SiTe2 (silicon ditelluride) (P2_1/c) by r²SCAN+rVV10 => volume 33.9 Å³ per atom
C6H6N4O3Pb (P-1), Pb vacancy, in equilibrium with the phases into which the crystal would decompose by r²SCAN+rVV10 with HSE06 band edges (remark: further charges may be stable) => formation energy with Fermi level in mid gap 3.80 eV
(111)-oriented Ca3InN3 surface (Cmcm), Ca termination above CaN, from the bulk band edges by hybrid DFT (HSE06) => electron affinity 2.19 eV
ordered InAs0.5P0.5 (I-42d), substitutional tin impurity at the indium site by hybrid DFT (HSE06) => transition level above valence band (+1/0) 0.91 eV, transition level below conduction band (+1/0) 0.00 eV